Computed values

F8MgPd2 (space group No. 12) by DFT (r2SCAN) -> n-type DOS effective mass 9.2 m_e, 300 K effective density of conduction-band states N_C 6.9e+20 per cm³, energy separation to the next conduction band of the same spin 0.13 eV, effective mass of holes 5.1 m_e, hole density-of-states effective mass 5.5 m_e, N_v at room temperature 3.2e+20 per cm³
AcNpSe4Tl2 (space group No. 10) by r²SCAN+rVV10 -> average volume per atom 32 Å³ per atom
K3Bi2ScSe6 (space group C2/m) by r²SCAN+rVV10 -> K 3p orbital occupancy per atom 6.0, occupied K 3p band center relative to the valence band maximum -13.44 eV, Bi 6s orbital occupancy per atom 2.0, occupied Bi 6s band center relative to the valence band maximum -9.85 eV, Bi 6p orbital occupancy per atom 2.2, Sc 3d orbital occupancy per atom 1.5
CeNiF6 (space group Fm-3m) by r²SCAN+U -> saturation magnetisation μ_0M_s 0.16 T